NbVI6 (P-31m), neutral I interstitial, 24-atom cell | HSE06+D3(BJ) | net spin moment of the cell 7 μB | largest spin moment on one atom 2.616 μB
WCr2PtN (P4/mmm), neutral Cr vacancy, 40-atom cell | PBEsol (remark: doubtful) | net spin moment of the cell 1.401 μB
Al6InN8Y (Pm), Hg(Al) defect (site 2 of 6), 1-in-12 replacement | PBEsol | net spin moment of the cell 1 μB | largest spin moment on one atom 0.223 μB
AlGa4In3N8 (R3m), neutral V(Ga) defect (site 2 of 4), supercell size: 48 atoms | r2SCAN | net spin moment of the cell 3 μB | largest spin moment on one atom 0.615 μB
BaNi4O8 (R-3m), Sn(Ni) defect (site 1 of 2), 1-in-8 replacement | HSE06 | net spin moment of the cell 4 μB
CdO6Sc2Sn (R3), neutral V(Sc) defect (site 1 of 2), supercell size: 40 atoms | r2SCAN | net spin moment of the cell 3 μB | largest spin moment on one atom 0.657 μB
M-yttrium tantalate (C2/c), Br(O) defect (3-fold site), 1-in-16 replacement | r2SCAN | net spin moment of the cell 1 μB
Hf4S10Ti (P-3m1), neutral V(S) defect (site 2 of 5), supercell size: 45 atoms | rVV10 | net spin moment of the cell 1.941 μB | largest spin moment on one atom 0.497 μB